Computed values

crystal, symmetry, case, method, remark, result
Ni5Sn, Cmmm, -, HSE06 hybrid DFT, -, N(E) within ~0.4 eV of EF 0.298 states/eV per atom; spin polarization near EF -16.94 %; maximum atom-resolved spin moment 0.945 μ_B
ordered Ge0.5Si4.5C, Pmm2, "+2.4% uniaxial strain along [100], other dimensions held", rev-vdW-DF2, -, N(E) within ~0.4 eV of EF 0.045 states/eV per atom
WHf3S8, P-6m2, -, r2SCAN meta-GGA, -, N(E) within ~0.4 eV of EF 0.224 states/eV per atom
NbSe2 (niobium(IV) selenide), P6_3/mmc, -, rVV10, -, N(E) within ~0.4 eV of EF 0.650 states/eV per atom
YPdCdGe2, F222, -, LAK, -, N(E) within ~0.4 eV of EF 0.220 states/eV per atom
Ca3Ag2Zn2P4, P-3m1, -, DFT-LDA, -, N(E) within ~0.4 eV of EF 0.105 states/eV per atom
TaNbV10, C2/m, -, DFT (PBEsol), -, N(E) within ~0.4 eV of EF 1.557 states/eV per atom; VRH shear modulus G 40.01 GPa; Hill Young's modulus EH 112.3 GPa; maximum phonon frequency at Γ (simulation cell) 267.7 cm^-1; mixing enthalpy with respect to P-3m1 NbV5 and P-3m1 TaV5 -0.711 meV atom⁻¹; νH 0.403
indium monoantimonide-IV, Cmcm, +2.4% uniaxial strain along [001], r2SCAN meta-GGA, -, N(E) within ~0.4 eV of EF 0.382 states/eV per atom; axial stress under uniaxial loading (tensile positive) 0.382 GPa
ordered Sr2.5Ca0.5Ag2Hg, C2/m, on the lattice of Sr5CaAg4Zn2, HSE06 hybrid DFT, -, N(E) within ~0.4 eV of EF 0.669 states/eV per atom
SrMg5Pd2, Immm, -, DFT (PBEsol), -, N(E) within ~0.4 eV of EF 0.478 states/eV per atom
Ni5PtCo2, I4/mmm, -, LDA (VWN), -, N(E) within ~0.4 eV of EF 1.440 states/eV per atom; spin polarization near EF -66.10 %; maximum atom-resolved spin moment 1.720 μ_B
Mg3Ir2Ag, P4/mmm, -, HSE06 hybrid DFT, -, N(E) within ~0.4 eV of EF 0.252 states/eV per atom
Ti3CuRh2, P4/mmm, -, DFT (PBEsol), -, N(E) within ~0.4 eV of EF 1.137 states/eV per atom; maximum phonon frequency at Γ (simulation cell) 272.1 cm^-1
Y6Zn3AlGa2, Immm, +3.6% uniaxial strain along [001], DFT (PBEsol), -, N(E) within ~0.4 eV of EF 0.655 states/eV per atom; strain energy 9.417 meV atom⁻¹; axial stress under uniaxial loading (tensile positive) 3.804 GPa
ordered LaSn0.75Ge0.25, Cm, -, DFT (PBEsol), -, N(E) within ~0.4 eV of EF 0.789 states/eV per atom; VRH shear modulus G 34.61 GPa; Hill Young's modulus EH 88.00 GPa; maximum phonon frequency at Γ (simulation cell) 157.5 cm^-1; mixing enthalpy with respect to Cmcm LaSn and Cmcm LaGe 19.18 meV atom⁻¹; νH 0.271
Re3C, P-6m2, -, rVV10, -, N(E) within ~0.4 eV of EF 0.419 states/eV per atom
ScPd, Pm-3m, -, SCAN, -, N(E) within ~0.4 eV of EF 0.580 states/eV per atom
ThSiSe, I4/mmm, -, optB86b-vdW, -, N(E) within ~0.4 eV of EF 0.221 states/eV per atom
ordered Ba2In1.5Ga1.5Si, Imm2, -, r2SCAN meta-GGA, -, N(E) within ~0.4 eV of EF 0.478 states/eV per atom; maximum phonon frequency at Γ (simulation cell) 300.8 cm^-1
hexagonal vanadium disilicide, -, -, DFT (PBEsol), -, N(E) within ~0.4 eV of EF 0.471 states/eV per atom; maximum phonon frequency at Γ (simulation cell) 426.6 cm^-1
Pb2NiN2, I4/mmm, on the lattice of Ca2NiN2, HSE06 hybrid DFT, -, N(E) within ~0.4 eV of EF 0.416 states/eV per atom
Al3InN2PAs, Pmm2, -, DFT (PBEsol), -, N(E) within ~0.4 eV of EF 0.208 states/eV per atom; maximum phonon frequency at Γ (simulation cell) 600.7 cm^-1; mixing enthalpy with respect to Pmm2 In4N2PAs and Pmm2 Al4N2PAs -6.242 meV atom⁻¹
W5Mo, Cmmm, -, HSE06 hybrid DFT, -, N(E) within ~0.4 eV of EF 0.356 states/eV per atom
Ni3PdGa8, Pm-3m, -, LDA (VWN), doubtful, N(E) within ~0.4 eV of EF 0.360 states/eV per atom